First-principles data

Calculations on C on N's site in GaAlN2 (space group I-42d) (in the growth that favours it most) with r2SCAN with HSE06 band edges yield a formation energy for EF in the middle of the band gap of 2.59 eV.
Calculations on a Pd-on-Bi antisite defect in Bi2PdZrO6 (space group No. 5) with r2SCAN with HSE06 band edges yield a (2−/−) double acceptor level above the valence band of 1.01 eV, a (2−/−) double acceptor level below the conduction band of 1.61 eV, a (3−/2−) triple acceptor level above the valence band of 2.09 eV and a (3−/2−) triple acceptor level below the conduction band of 0.53 eV.
With r2SCAN+rVV10, we obtain for Nb2PtSe4S2 (space group No. 12) a vertical distance between the top and bottom atoms of a layer of 4.00 Å, a basal spacing of the crystal of 6.15 Å and a shortest distance between atoms in adjacent layers of 3.49 Å.
Calculations on BaY2CuO5(100) surface (space group No. 62) (YO2 termination above BaO, from the bulk band edges) with r²SCAN yield an ionization potential (IP) of 4.01 eV.
With HSE, we obtain for a pair made of N at a substitutional site and C at a substitutional site in diamond cubic Si (space group No. 227) (remark: shallow levels aren't counted) a maximum stable defect charge q of 0 e and a most negative stable charge state of -1 e.
Calculations on C on O's site in cubic Y2O3 (space group Ia-3) with r2SCAN with HSE06 band edges (remark: further charges may be stable) yield a (3+/4+) transition level above the valence band of 2.42 eV, a (3+/4+) transition level below the conduction band of 3.23 eV, a (2+/3+) triple donor level above the valence band of 2.42 eV, a (2+/3+) triple donor level below the conduction band of 3.23 eV, a (0/2+) transition level above the valence band of 2.97 eV and a (0/2+) transition level below the conduction band of 2.68 eV.
Calculations on substitutional C on the N site in Si2ON2 (space group No. 36) (optimal growth conditions for forming the defect) with r2SCAN with HSE06 band edges yield a formation energy (charge +1, Fermi level at VBM) of 1.56 eV, a formation energy (charge 0, Fermi level at VBM) of 1.89 eV and a formation energy (charge -1, Fermi level at VBM) of 4.68 eV.
Calculations on Na on Sr's site in SrSeO4 (space group P21/c) with r2SCAN with HSE06 band edges yield a number of unpaired electrons in the +1 charge state of 0.00, a number of unpaired electrons in the 0 charge state of 1 and a number of unpaired electrons in the -1 charge state of 0.00.
Calculations on ordered MgSiAs1.5P0.5(110) surface (space group No. 5) (a half layer of As termination above Mg) with r²SCAN yield an averaged surface energy E_surf of 0.92 J m-2 and an average tensile surface stress (τ11 + τ22)/2 of 2.4 N/m.
With r2SCAN+rVV10 with HSE06 band edges, we obtain for substitutional Se on the As site in InAsS3 (space group No. 62) (optimal growth conditions for forming the defect) a formation energy for EF in the middle of the band gap of 0.79 eV.
With HSE, we obtain for Ni5O8(110) surface (space group No. 12) (O termination above O, from the bulk band edges) a CBM depth below vacuum of 4.83 eV.
Calculations on Sc vacancy (V_{Sc}) diffusion in ScNbO4 (space group No. 12) (ion charge: 3, path: the easiest that leads in all three directions) with r2SCAN on a learned potential's paths yield a migration energy for three-dimensional diffusion of 2.82 eV.
Calculations on C on Si's site next to Ga on Si's site in 4H-SiC (space group P63mc) with r²SCAN yield a (−/0) acceptor level above the valence band of 0.22 eV.
Calculations on a Tb interstitial in TbHo3S6 (space group No. 11) with r2SCAN with HSE06 band edges (remark: further charges may be stable) yield a number of unpaired spins in the +3 charge state (4f electrons not counted) of 0.00, a number of unpaired spins in the +2 charge state (4f electrons not counted) of 1 and a number of unpaired spins in the +1 charge state (4f electrons not counted) of 0.00.
With r²SCAN, we obtain for rutile-type ZnF2(110) surface (F termination above Zn2F2, from the bulk band edges) a CBM depth below vacuum of 4.72 eV.
Calculations on Sc3NiAl3Ge2(0001) surface (space group No. 189) (Sc3Ni termination above Al3Ge2) with r²SCAN yield a work function Φ of 3.75 eV.
Calculations on a self-trapped electron in Sr2ZnS3 (space group Pnma) with r²SCAN (remark: no self-trapped carrier was found) yield a self-trapping energy EST of 0.00 eV.
Calculations on a substitutionally disordered alloy of Mo1.25Ta3.75Si3 (space group No. 140) with r²SCAN yield a mixing enthalpy of -7.4 meV/atom, a ΔH_mix/[x(1 − x)] of -0.063 eV per shared site, a ρ of 11.91 g/cm³ and a unit-cell volume increase over the Vegard value of 0.0 %.
With r2SCAN+U, we obtain for SrCrF6(100) surface (space group No. 12) (F termination above 2 F) a displacement of surface fluorine atoms away from the middle of the slab of -0.10 Å.
Calculations on a substitutionally disordered alloy of Sc0.233Hf0.767Ru (space group No. 221) with r²SCAN yield a mixing enthalpy of -48.0 meV/atom, a ΔH_mix/[x(1 − x)] of -0.537 eV per shared site, a ρ of 12.33 g/cm³ and a unit-cell volume increase over the Vegard value of 0.0 %.
With r2SCAN with HSE06 band edges, we obtain for a Se monovacancy in YBO2Se (space group No. 36) (remark: further charges may be stable) a number of unpaired electrons in the +2 charge state of 0.00, a number of unpaired electrons in the +1 charge state of 1 and a number of unpaired electrons in the 0 charge state of 0.00.
With r²SCAN, we obtain for Ti2Ni2GaSb(101) surface (space group No. 122) (Ni termination above TiSb, Ni and TiGa, from the bulk band edges) an ionization potential (IP) of 4.45 eV.
With r2SCAN+rVV10, we obtain for Nb5S8 (space group P312) a vertical distance between the top and bottom atoms of a layer of 22.07 Å, a monolayer strain on release from the crystal of 0.0 %, a basal spacing of the crystal of 24.92 Å and a shortest distance between atoms in adjacent layers of 3.44 Å.
Calculations on a random alloy of YMg0.233Au0.767 (space group Pm-3m) with r²SCAN yield a mean atomic volume of 23.9 Å³ per atom.